DFT results

- Sc5Ga2Te [Fmmm], Al substituting for Ga, 1 in 8: TM density of states within about 0.4 eV of the Fermi level 1.123 states/eV per atom
- Pt₅PdSe₁₂ [C2/m], neutral interstitial Pt (Ptᵢ), 36-atom cell: r2SCAN+D3(BJ) density of states within about 0.4 eV of the Fermi level 0.308 states/eV per atom
- TaNbVN₃ [P3m1], C dopant on a N site (C_N) (next to 3 Nb and 3 Ta), 16.7% C: GGA-PBEsol density of states within about 0.4 eV of the Fermi level 0.325 states/eV per atom
- CrRhPt14 [P4/mmm], Ni substituting for Pt (site 5 of 5), 1 in 28: r²SCAN density of states within about 0.4 eV of the Fermi level 1.248 states/eV per atom, spin polarisation near the Fermi level 9.65 %, largest spin moment on one atom 3.073 μB
- WMo₂CrN₄ [P3m1]: HISS (remark: doubtful: the average over energy may be far from the value at the Fermi level itself, and can even change the other way) density of states within about 0.4 eV of the Fermi level 0.243 states/eV per atom
- Ti₃Co₂Cu₃ [P6̄2m], Au dopant on a Cu site (Au_Cu), 1 in 9: HSE density of states within about 0.4 eV of the Fermi level 0.367 states/eV per atom
- Ba₂Pt₃ZnSi₄ [P4̄m2], neutral Zn-on-Pt antisite (Zn_Pt) (5-fold site), 30-atom cell: r²SCAN density of states within about 0.4 eV of the Fermi level 0.417 states/eV per atom
- Pt₂Ni₁₂Si₇ [P6̄], neutral Pt-site vacancy (V_Pt) (site 2 of 2), 42-atom cell: r²SCAN density of states within about 0.4 eV of the Fermi level 0.423 states/eV per atom
- LuCuSi [P6₃/mmc], Ca dopant on a Lu site (Ca_Lu), 1 in 8: SOGGA density of states within about 0.4 eV of the Fermi level 0.373 states/eV per atom
- Sb3Se2S [P1]: HSE06+D3(BJ) density of states within about 0.4 eV of the Fermi level 0.067 states/eV per atom
- CaPtAl [Pbcm], neutral Pt-on-Al antisite (Pt_Al), 24-atom cell: GGA-PBEsol density of states within about 0.4 eV of the Fermi level 0.441 states/eV per atom
- NbSe₂ (niobium diselenide) [P6₃/mmc], P dopant on a Se site (P_Se) (site 2 of 2), 1 in 32: HSE06+D3(BJ) (remark: doubtful: the cells may differ in a second way, such as a distortion that only some of them made, so their differences needn't come from the stated change) density of states within about 0.4 eV of the Fermi level 0.452 states/eV per atom